DFT results

Q: What does transition-state theory on optB88-vdW//r2SCAN+rVV10 (no better than guessing on published processes) give for the initial uptake of bis(ethylcyclopentadienyl)ruthenium after the inhibitor butylamine (100 Pa; a full layer wherever it stays) on adsorbate-free TiN(100) versus a-Si3N4 with coverages of 4.3 NH2 nm⁻² and 4.3 NH nm⁻² (partial pressure of the precursor: 10 Pa) (remark: r2SCAN+rVV10 missed its lab check on sticking probabilities; first steps on ideal surfaces, not a film's selectivity; one patch of a glass that a learned potential made; the slab has a lower form; this approach missed its lab check on selectivity; uptake on Si3N4 is rough; uptake on TiN(100) is rough)?
A: The lg of the uptake rate on TiN(100) relative to that on Si3N4, at 250 °C is -10.8 and the lg of the uptake rate on TiN(100) relative to that on Si3N4, at 350 °C is -7.5.